Computed values

* Al2GaCu2Ba (Cmcm, no. 63): DFT-r2SCAN volume-specific absorption cross-section σ_abs/V of a small sphere in H₂O (400–700 nm) 12 μm²/μm³, volume-specific absorption cross-section σ_abs/V of a small sphere in H₂O (700–1350 nm) 3.5 μm²/μm³
* Zr3Ca2O8 (C2/m, no. 12): r2SCAN + spin-orbit coupling r2SCAN gap with SOC 4.33 eV
* Ga2PtSr2 (C2/m, no. 12): DFT-r2SCAN D(EF) 0.62 per eV per atom
* CaMn4O6 (P21): r2SCAN+U shifted to the HSE06 gap calculated absorption threshold measured from the band-gap energy 0.09 eV, E_onset (direct absorption, α = 10/μm) 2.32 eV, direct absorption coefficient at 589 nm 0.00 per μm, ideal solar cell efficiency for a 0.5 μm thick absorber with direct absorption only 17.6 %
* Ni4Y3Ge4 (Immm, no. 71): DFT-r2SCAN electric field gradient (EFG) Vzz at nickel nuclei -3.31 ×10²¹ V/m², quadrupole asymmetry parameter for nickel 0.41, modulus of the nickel nuclear quadrupole coupling e²Qq/h 13.0 MHz, highest NQR transition frequency for Ni 6.67 MHz
* Ba20Ga5Rh7O44 (Pm): DFT-r2SCAN Ba 5d partial density of states at the Fermi level per eV per Ba atom 0.027, Ga 4s partial density of states at the Fermi level per eV per Ga atom 0.002, Ga 4p partial density of states at the Fermi level per eV per Ga atom 0.004, Rh 4d partial density of states at the Fermi level per eV per Rh atom 0.76, O 2p partial density of states at the Fermi level per eV per O atom 0.14
* LiSnBr3 (Cmc21): r2SCAN+rVV10 formation energy per atom -1.15 eV atom⁻¹
* VTaNaO5 (C2/c, no. 15): r2SCAN+U nearest-neighbour bond length d(V–O) 1.78 angstrom, nearest-neighbour bond length d(Ta–O) 1.95 angstrom, nearest-neighbour bond length d(Na–O) 2.34 angstrom
* SnRu3Sc2 (P-3m1, no. 164): DFT-r2SCAN imaginary part of the interband dielectric function at 3 eV 13, imaginary part of the interband dielectric function at 5 eV 13
* L12 Tl3Tb: DFT-r2SCAN bulk modulus B 56 GPa
* NbV2Al2 (C2/m): DFT-r2SCAN unscreened Drude plasma frequency ħω_p 3.30 eV, lowest of the three principal unscreened plasma energies 2.43 eV, position of the lowest plasmon resonance 18.67 eV, fraction of incident sunlight absorbed by an opaque specimen 42 %, visible light transmission (VLT) through a 10 nm film 21 %, hyperbolic bandwidth 0.00 eV
* Sr2Ir5Si4 (Fmmm): DFT-r2SCAN imaginary part of the interband dielectric function at 0.5 eV 45, imaginary part of the interband dielectric function at 0.75 eV 27, imaginary part of the interband dielectric function at 1 eV 20, imaginary part of the interband dielectric function at 1.25 eV 18, imaginary part of the interband dielectric function at 1.5 eV 16, imaginary part of the interband dielectric function at 2 eV 12
* PdGdNaO3 (C2/m, no. 12): DFT-r2SCAN electron effective mass along b 0.18 m0, me* (6° from [100]) 27 m0
* Zn2Au3Cu (Cmmm, no. 65): DFT-r2SCAN stiffness matrix element C11 203 GPa, stiffness matrix element C12 84.1 GPa, stiffness matrix element C13 144 GPa, stiffness matrix element C22 203 GPa, stiffness matrix element C23 142 GPa, stiffness matrix element C33 145 GPa
* SrPd6Sb4 (P-6m2): DFT-r2SCAN calculated bandgap 0.00 eV
* Zr2MgSc3 (P4/mmm, no. 123): DFT-r2SCAN imaginary part of the interband dielectric function at 3 eV 12, imaginary part of the interband dielectric function at 5 eV 5.3
* PdErGe (Imm2, no. 44): DFT-r2SCAN formation energy per atom -1.06 eV atom⁻¹
* calcium pentafluoroaluminate (Immm, no. 71): r2SCAN shifted to the HSE06 gap zero-frequency electronic refractive index 1.37, ε∞ 1.89, RI at 589 nm 1.38, birefringence Δn at long wavelengths 0.011, birefringence at a wavelength of 589 nm 0.011, νd 120
* MnLaFrTe3 (Cmcm, no. 63): r2SCAN+rVV10 average atomic basin volume of francium from Bader analysis 45.1 Å³, average atomic basin volume of lanthanum from Bader analysis 23.3 Å³, average atomic basin volume of manganese from Bader analysis 16.8 Å³, average atomic basin volume of tellurium from Bader analysis 51.0 Å³
* ZrO6S (Pnma, no. 62): DFT-r2SCAN occupation n_4d per Zr atom 1.7, normalized first moment of the occupied Zr 4d projected density of states about the VBM -5.41 eV, occupation n_3p per S atom 1.2, normalized first moment of the occupied S 3p projected density of states about the VBM -7.95 eV, occupation n_2p per O atom 4.7, normalized first moment of the occupied O 2p projected density of states about the VBM -4.39 eV
* Ga2RhNi (P4/mmm, no. 123): DFT-r2SCAN imaginary part of the interband dielectric function at 3 eV 12, imaginary part of the interband dielectric function at 5 eV 7.1
* Bi4Ni3La3 (I-43d, no. 220): DFT-r2SCAN average volume per atom 24.7 Å^3/atom
* Fe2CrAs6 (P2/m, no. 10): DFT-r2SCAN occupation n_4p per As atom 3.4, occupied As 4p band centre relative to EF -3.44 eV
* Cu2Gd3Ge4 (C2/m, no. 12), Mössbauer signal from 155Gd nuclei: DFT-r2SCAN average isomer shift relative to the SmPd3 source 0.59 mm/s
* NiGeAs4 (P21/c, no. 14): DFT-r2SCAN ε′(633 nm) 9.4, imaginary part of the dielectric function at 633 nm 31
* AmYN2 (R-3m, no. 166): DFT-r2SCAN (ρλ)_max (worst transport axis) 50.4 ×10⁻¹⁶ Ω m², spin polarization of the current 99 %
* Ba2RhPtZn6 (Fm-3m): DFT-r2SCAN electric field gradient (EFG) Vzz at barium nuclei 0.00 ×10²¹ V/m², electric field gradient (EFG) Vzz at rhodium nuclei 0.00 ×10²¹ V/m², electric field gradient (EFG) Vzz at platinum nuclei 0.00 ×10²¹ V/m², electric field gradient (EFG) Vzz at zinc nuclei -14.1 ×10²¹ V/m², quadrupole asymmetry parameter for zinc 0.00, modulus of the zinc nuclear quadrupole coupling e²Qq/h 41.5 MHz
* Mo4V3Nb (P4/mmm, no. 123): DFT-r2SCAN unscreened Drude plasma frequency ħω_p 7.58 eV, position of the lowest plasmon resonance 11.25 eV, −ε1/ε2 at 633 nm 0.04, fraction of incident sunlight absorbed by an opaque specimen 32 %, visible light transmission (VLT) through a 10 nm film 14 %, hyperbolic bandwidth 0.00 eV
* Cr2SrO4 (P21/m, no. 11): r2SCAN+U shifted to the HSE06 gap zero-frequency electronic refractive index 2.03, ε∞ 4.12, RI at 589 nm 2.08, birefringence Δn at long wavelengths 0.053, birefringence at a wavelength of 589 nm 0.061, νd 29
* TlMo2O2Cl7 (Pmmn): r2SCAN+U+rVV10 electron effective mass along b 6.3 m0
* Gd3O4Br (Cmcm): DFT-HSE06 calculated direct band gap 5.50 eV
* HfVS4 (C2/m): r2SCAN+rVV10 stiffness matrix element C11 43.8 GPa, stiffness matrix element C12 14.4 GPa, stiffness matrix element C13 31.8 GPa, stiffness matrix element C22 130 GPa, stiffness matrix element C23 32.1 GPa, stiffness matrix element C33 98.4 GPa